Computed values

We ran LAK on r²SCAN geometries on an O atom (bonded to 2 In, 1 Ga and 1 Zn; 2.38 Å from the defect) at an O vacancy (charge +2; the missing O was bonded to 2 In and 1 Ga; nearest metals In at 2.1 Å, In at 2.5 Å, Ga at 2.6 Å, Ga at 3.2 Å and Zn at 3.6 Å) in a-InGaZnO4 at a low density of 5.53 g/cm³ (remark: such values missed their lab check; a learned potential made the glass; includes a lasting rearrangement of the glass) and found that its NQCC C_Q for ¹⁷O is -0.76 MHz.